Computed values

tetragonal Nb₂PSi [P4mm] by r²SCAN-L -> average DOS within approximately ±0.2 eV of the Fermi level 0.504 states/eV per atom, average Fermi velocity 4.126 10⁵ m/s
cubic BiIrTi₆ [Pm3̄], ε_biax = +1% in the (001) plane by r2SCAN meta-GGA -> average DOS within approximately ±0.2 eV of the Fermi level 0.997 states/eV per atom, energy relative to the unstrained structure 2.762 meV per atom, mean in-plane stress (negative in compression) 2.526 GPa
tetragonal Au₂MgZn [P4/mmm] by HISS+SOC -> average DOS within approximately ±0.2 eV of the Fermi level 0.199 states/eV per atom
BeCdSn2Bi4 [I-4] by r2SCAN meta-GGA -> average DOS within approximately ±0.2 eV of the Fermi level 0.070 states/eV per atom
rhombohedral IrSrZn₂ [R3m] by r²SCAN+SOC -> average DOS within approximately ±0.2 eV of the Fermi level 0.508 states/eV per atom, average Fermi velocity 4.189 10⁵ m/s
orthorhombic AlCu₃ [Pmm2] by r2SCAN meta-GGA -> average DOS within approximately ±0.2 eV of the Fermi level 0.267 states/eV per atom, average Fermi velocity 9.504 10⁵ m/s, unscreened plasma energy averaged over polarisation directions 7.732 eV, direction-averaged ρλ 8.578 10⁻¹⁶ Ω m²
hexagonal CuNiSb₂Sr₂ [P6̄m2], ε_biax = +2.4% in the (0001) plane by TASK -> average DOS within approximately ±0.2 eV of the Fermi level 0.627 states/eV per atom
Hf₂NSn MAX phase by GGA-PBEsol -> average DOS within approximately ±0.2 eV of the Fermi level 0.380 states/eV per atom, Voigt–Reuss–Hill shear modulus 82.95 GPa, modulus of elasticity (Hill average) 212.6 GPa, elastic stiffness constant C11 254.2 GPa, elastic stiffness constant C12 101.2 GPa, elastic stiffness constant C13 119.7 GPa
ScMoCr4 [F-43m] by GGA-PBEsol -> average DOS within approximately ±0.2 eV of the Fermi level 0.668 states/eV per atom, Voigt–Reuss–Hill shear modulus 79.63 GPa, modulus of elasticity (Hill average) 213.2 GPa, elastic stiffness constant C11 315.0 GPa, elastic stiffness constant C12 172.9 GPa, elastic stiffness constant C44 85.93 GPa
trigonal SeSnZn [P3m1] by AM05 -> average DOS within approximately ±0.2 eV of the Fermi level 0.345 states/eV per atom, average Fermi velocity 8.372 10⁵ m/s
orthorhombic CaCuIn₂ [Cmcm] by r2SCAN meta-GGA -> average DOS within approximately ±0.2 eV of the Fermi level 0.281 states/eV per atom
rhombohedral Al₃Mg₂Rh [R3̄m] by vdW-DF3-opt2 -> average DOS within approximately ±0.2 eV of the Fermi level 0.331 states/eV per atom